Compound & Space group & Case & Functional & Remark & Result \\
\hline
4H-SiC & - & O$_{i}$ migration, q=0 & r2SCAN & - & 2D migration barrier in the (0 0 1) plane 2.87 eV; 3D migration energy E$_{m}$ (upper bound) 2.98 eV \\
diamond-cubic Ge & - & interstitial vanadium diffusion, q=+2, unpaired electrons: 3 & HSE06 & - & E$_{m}$ (3D) 1.08 eV \\
zircon-type HfSiO$_{4}$ & - & Pd$_{i}$ migration, q=+2 & r2SCAN & - & migration energy barrier along the [0 0 1] direction 0.89 eV; 3D migration energy E$_{m}$ (upper bound) 2.64 eV \\
monoclinic HfO$_{2}$ & - & Zr$_{i}$ migration, q=+2 & HSE06 & this method missed its lab check & diffusion barrier along [1 0 1] 2.40 eV \\
monoclinic ZrO$_{2}$ & - & F$_{i}$ migration, q=-1 & r2SCAN & The lowest form's or the saddle's largest moves, in the smaller cell and then in HSE06, add up to over 0.8 Å, so HSE06's value is less sure & 2D migration barrier in the (1 0 0) plane 1.44 eV; 3D migration energy E$_{m}$ (upper bound) 2.29 eV \\
Si2N2O & - & Al migration by the interstitial mechanism, orthorhombic, charge +1 & r2SCAN & this method missed its lab check & diffusion barrier along [0 0 1] 0.71 eV \\
zinc-blende CdTe & - & Cl$_{i}$ migration, q=-1 & HSE06 & this method missed its lab check & E$_{m}$ (3D) 0.82 eV \\
diamond-cubic C & - & Li$_{i}$ migration, q=+1 & HSE06 & - & E$_{m}$ (3D) 1.93 eV \\
diamond-cubic Si & - & Cr$_{i}$ migration, q=+1, unpaired electrons: 5 & RPA+ on r²SCAN's orbitals & - & E$_{m}$ (3D) 0.78 eV \\
tetragonal SrTiO$_{3}$ & - & Zr$_{i}$ migration, q=+4 & r2SCAN & - & E$_{m}$ (3D) 2.79 eV \\
rutile SnO$_{2}$ & - & O-vacancy-assisted migration of O-site Cl, q=+1 & RPA+ on r²SCAN's orbitals & The lowest form has the vacancy as far from the guest as the definition allows, so they may repel, and be kept together only by the definition; r2SCAN's own value at that k-point differs by 0.68 eV from that with the cell's usual sampling, so the defect's levels disperse or its state differs; this method missed its lab check & diffusion barrier along [0 0 1] 3.66 eV \\
orthorhombic LaYO$_{3}$ & Pnma & La vacancy migration, ion charge: 3, path: the easiest & r²SCAN on a learned potential's paths & - & E$_{m}$ 3.12 eV \\
corundum Al$_{2}$O$_{3}$ & - & Hf$_{i}$ migration, q=+4 & r2SCAN & 1 of the search's elastic bands or relaxations gave no result, which could hide a lower path & E$_{m}$ (3D) 4.30 eV \\
β-Ga$_{2}$O$_{3}$ & - & Fe$_{i}$ migration, q=+3, unpaired electrons: 5 & RPA+ on HSE06's orbitals & this method missed its lab check & diffusion barrier along [0 1 0] 0.67 eV \\
zinc-blende ZnTe & - & Te-vacancy-assisted migration of Te-site As, q=-1 & r2SCAN & - & E$_{m}$ (3D) 2.37 eV; highest TS energy among impurity hops 2.34 eV \\
ordered crystalline InGaZnO$_{4}$ & - & Ca$_{i}$ migration, q=+2 & RPA+ on HSE06's orbitals & this method missed its lab check & diffusion barrier along [0 1 0] 1.43 eV \\
GeO2 & - & Li migration by the interstitial mechanism, rutile, charge +1 & RPA+ on r²SCAN's orbitals & In this method r2SCAN's two structures are level within 0.03 eV, so they probably aren't its own minimum and saddle, and its own barrier may be higher; this method missed its lab check & diffusion barrier along [0 0 1] 0.00 eV \\
ZnSe & - & Al migration by the interstitial mechanism, zinc-blende, charge +3 & RPA+ on r²SCAN's orbitals & In r2SCAN a form with the displaced host atom further from the guest, or the host further rearranged, lies up to 0.2 eV below the lowest compact form; this method missed its lab check & E$_{m}$ (3D) 1.67 eV \\
TiO2 & I41/amd & W migration by the interstitial mechanism, anatase, charge +4 & HSE06 & - & E$_{m}$ (3D) 2.15 eV \\
bixbyite In$_{2}$O$_{3}$ & - & K$_{i}$ migration, q=+1 & r2SCAN & - & E$_{m}$ (3D) 1.91 eV \\
bulk 2H-WSe$_{2}$ & - & Si$_{i}$ migration, q=0 & RPA+ on r²SCAN's orbitals & r2SCAN's gap at that k-point is only 0.29 eV in one structure, and the RPA is unsure at small gaps; this method missed its lab check & migration energy barrier E$_{m}$ within the (0 0 1) plane 0.93 eV \\
zinc-blende InP & - & P-vacancy-assisted migration of P-site N, q=+1 & HSE06 & - & E$_{m}$ (3D) 2.64 eV; highest TS energy among impurity hops 2.64 eV \\
zinc-blende ZnS & - & Mo$_{i}$ migration, q=0 & RPA+ on r²SCAN's orbitals & At the highest saddle the closed shell isn't the lowest electronic state; If the spin changes on the way, to 4 unpaired electrons, the barrier in r2SCAN could be as low as 0.73 eV; If the spin changes on the way, to 4 unpaired electrons, the barrier in HSE06 could be as low as 0.77 eV; If the spin changes on the way, to 2 unpaired electrons, the barrier in r2SCAN in the smaller cell could be as low as 1.20 eV; r2SCAN's gap at that k-point is only 0.35 eV in one structure, and the RPA is unsure at small gaps; this method missed its lab check & E$_{m}$ (3D) 1.93 eV \\
NaI & - & I migration by the vacancy mechanism, rock-salt, charge +1 & CCSD(T) embedded in RPA+ & - & migration energy for a nearest-neighbour jump of 4.57 Å 0.78 eV \\